First-principles data

| compound | functional | remark | result |
|---|---|---|---|
| P63/mmc InGaO3(0001) covered by P-3m1 MgBr2(0001) | r2SCAN+rVV10 | - | work of separation 0.190 J/m²; shortest distance across 3.26 Å; interface dipole -0.166 eV |
| I4/mcm Ba3TiS5(001) covered by I-4 Ni3P(100) | r2SCAN+rVV10 | this method failed a lab check: work of separation | work of separation 1.27 J/m² |
| Ama2 Sr2SnS4(100) covered by Fd-3m Lu2Sn2O7(110) | r2SCAN+rVV10 | - | work of separation 0.961 J/m²; shortest distance across 2.20 Å; interface dipole -0.218 eV |
| P213 FeSi(110) covered by P21/c SrBiO3(10-1) | r2SCAN+rVV10 | - | work of separation 3.11 J/m²; shortest distance across 1.63 Å; interface dipole -1.58 eV |
| Fd-3m Si(110) covered by P63mc CdBr2(0001) [4H polytype], lattice match 3 | r2SCAN+rVV10 | - | work of separation 0.192 J/m²; shortest distance across 3.69 Å; interface dipole -0.221 eV |
| P63/mmc Zn(0001) on Immm Sr2PdO3(001) | r2SCAN+rVV10 | this method failed a lab check: work of separation | work of separation 0.712 J/m² |
| Fm-3m RbF(100) covered by Pa-3 PtAs2(100) | r2SCAN+rVV10 | - | work of separation 0.243 J/m²; shortest distance across 3.49 Å; interface dipole 0.690 eV |
| P6/mmm MgB2(10-11) on Pbca PdSe2(001) | r2SCAN+rVV10 | this method failed a lab check: work of separation | work of separation 1.33 J/m² |
| P63/mmc Zr(10-10) covered by Im-3m Li(110), lattice match 4 | r2SCAN+rVV10 | - | work of separation 1.88 J/m²; shortest distance across 2.99 Å; contact potential -0.472 eV |
| F-43m GaAs(111)B covered by P-3m1 AgScSe2(0001) | r2SCAN+rVV10 | - | work of separation 1.02 J/m²; shortest distance across 2.46 Å; interface dipole -1.88 eV |
| Fm-3m PbSe(110) covered by F-43m LuNiSb(110) | r2SCAN+rVV10 | - | work of separation 2.03 J/m²; shortest distance across 2.49 Å; interface dipole 0.0618 eV |
| R3m InSe(0001) on R-3m Bi2Te3(0001) | r2SCAN+rVV10 | - | work of separation 0.216 J/m²; shortest distance across 3.57 Å; interface dipole 0.0101 eV |
| P212121 BaSiO3(001) covered by Pmc21 InGaN2(110) [wurtzite (10-10)] | r2SCAN+rVV10 | - | work of separation 1.40 J/m²; shortest distance across 1.97 Å; interface dipole 1.78 eV |
| Im-3m Ta(111) covered by P63/mmc Zn(0001) | r2SCAN+rVV10 | - | work of separation 3.23 J/m²; shortest distance across 2.60 Å; contact potential 0.502 eV |
| P63/mmc RhTe(10-11) on Pc Ag2ZnSiS4(010) | r2SCAN+rVV10 | this method failed a lab check: work of separation | work of separation 1.21 J/m² |
| I4/mmm Cs2HgO2(001) covered by Ibam SiS2(010) | r2SCAN+rVV10 | - | work of separation 0.146 J/m²; shortest distance across 3.64 Å; interface dipole 0.506 eV |
| R-3m RbLuO2(10-11) covered by F-43m ScAuSn(110) | r2SCAN+rVV10 | - | work of separation 1.06 J/m²; shortest distance across 1.97 Å; interface dipole 4.39 eV |
| Fm-3m Al(100) covered by Im-3m Cs(110) | r2SCAN+rVV10 | - | work of separation 0.707 J/m²; shortest distance across 3.48 Å; contact potential -2.16 eV |
| Fm-3m Th(111) covered by Pm-3m CoAl(110), lattice match 3 | r2SCAN+rVV10 | - | work of separation 3.03 J/m²; shortest distance across 2.56 Å; contact potential 1.43 eV |
| Cmc21 WP2(010) on C2/c Nb2O5(001) | r2SCAN+rVV10 | this method failed a lab check: work of separation | work of separation 0.693 J/m² |
| Pn-3m Cu2O(110) covered by R-3m B6As(10-11), lattice match 3 | r2SCAN+rVV10 | - | work of separation 1.34 J/m²; shortest distance across 2.04 Å; interface dipole 0.733 eV |
| P42/mnm SnO2(101) covered by R-3 CaPdF6(11-20) | r2SCAN+rVV10 | - | work of separation 1.45 J/m²; shortest distance across 1.96 Å; interface dipole -0.434 eV |
| RuAl(110) on LiYF4(112) (scheelite structure) | r2SCAN+rVV10 | this method failed a lab check: a work of adhesion's change between two substrates | work of separation 0.510 J/m²; work of adhesion (at most twice the metal's surface energy) 0.506 J/m²; contact angle 144 degrees |
| P6/mmm FeSn(20-21) on Fm-3m Cu(100), fit 3 | r2SCAN+rVV10 | - | work of separation 2.66 J/m²; shortest distance across 2.52 Å; contact potential -0.349 eV |